We ran PBEsol on Mg4ScAg3 (space group Im-3m) (remark: doubtful: the cell and its end members may not have kept one structure) and found that its ΔE_mix vs. Pm-3m MgSc and Pm-3m MgAg is 116.9 meV/atom.